formula	space group	theory	elastic constant (C44) [GPa]	elastic constant (C55) [GPa]	elastic constant (C66) [GPa]
LaAgSe2	P212121	r²SCAN+rVV10	25.1	22.1	20.1